Simulation summary

## Li3Au5S4 (R-3m), (11-20) surface
r2SCAN results
surface energy: 0.39 J/m2